Calculated properties

- Be2ZnHgS4 in P-42m, under biaxial strain of +1% in the (001) plane, other dimensions fixed: r²SCAN (remark: without LO-TO splitting) ω_max(Γ) 523 cm⁻¹
- ordered Hf0.5Zr1.5Pd in P4mm, under 2 GPa pressure: r²SCAN volumetric change -1.475 %
- CuGa3P2Te2 in P-4m2: HISS volume 23.3 Å³ per atom
- MgGd3O in R-3m: r²SCAN volume 23.3 Å³ per atom
- Ni3Se4O2 in R3: optB88-vdW DOS within ~0.4 eV of E_F 0.673 states/eV per atom
- SrNi2Al9 in P6/mmm: WC DOS within ~0.4 eV of E_F 0.349 states/eV per atom
- ordered Mg0.5Zn0.5O in P-3m1, under 20 GPa pressure: PET-OMat-S+D3(BJ) (machine-learned potential) volume 8.8 Å³ per atom
- CaFeS2O8 in C2/m: MACE-MPA-0 (machine-learned potential) lowest Γ-point phonon frequency excluding acoustic modes (imaginary reported as negative) 55.49 cm⁻¹